First-principles data

Calculations on the dissociation of adsorbed CH2CH into adsorbed CH2C and H on Mo(110) with RPBE//rev-vdW-DF2 (remark: not checked against measurements) yield a reaction energy (each species adsorbed separately) of -0.21 eV.
With r2SCAN+rVV10, we obtain for the reaction pyrrole → NC4H4* + H* (by N-H scission) on amorphous Al2O3 film surface with an areal OH density of 7.2/nm² (A = 1.11 nm² per cell) (remark: not checked against measurements; one patch of a glass that a learned potential made; the slab has a lower form) a reaction energy (from the separated reactants to the adsorbed products) of 0.24 eV.
With RPBE//rev-vdW-DF2, we obtain for the surface reaction MoO(NH3)(ads) → Mo(NH3)(ads) + O(ads) on the Mo/N-terminated (001) plane of β-Mo2N (remark: this method puts whole depositions too far uphill) a reaction energy (each species adsorbed separately) of 0.93 eV.
With r2SCAN+rVV10//rev-vdW-DF2, we obtain for the reaction Ru(Cp)* → Ru(cyclo[CCHCHCHCH])* + H* on Ru(10-15) (remark: this method puts whole depositions too far uphill) a reaction energy (each species adsorbed separately) of 0.00 eV.
Calculations on the elementary step CH3C(O)CHCHCHCH* + O* → CH2C(O)CHCHCHCH* + OH* on Rh(111) with optB88-vdW//rev-vdW-DF2 (remark: not checked against measurements) yield a reaction energy (each species adsorbed separately) of 0.05 eV.
With r2SCAN+rVV10//rev-vdW-DF2, we obtain for the reaction SiFI* → SiI* + F* on Si-terminated Mo3Si(110) (remark: not checked against measurements) a reaction energy (each species adsorbed separately) of 0.22 eV.
With ωB97M-V//r2SCAN+rVV10, we obtain for the reaction O-H* + O-TaCl4* → (O)2TaCl3* + HCl (later ligand exchange; following O-H* + TaCl5 → O-TaCl4* + HCl; the grafted Ta is bonded to one O and one OH of the surface) on OH-covered a-SiO2 with 4.1 OH nm⁻² (A = 1.45 nm² per surface cell) (remark: not checked against measurements; one patch of a glass that a learned potential made) a reaction energy (to the separated products) of 0.83 eV, a reaction energy (to the separated products, at the best site found) of 0.66 eV, a reaction energy (to the adsorbed products, before desorption) of 0.40 eV and a desorption energy of the gaseous product of 0.43 eV.
With r2SCAN+rVV10//rev-vdW-DF2, we obtain for the reaction Ir(EtCp)(cod)* + O* → Ir(cyclo[C(CHCH3)CHCHCHCH])(cod)* + OH* on Ir(111) (cod: 1,5-cyclooctadiene) (remark: this method puts whole depositions too far uphill) a reaction energy (each species adsorbed separately) of -3.06 eV.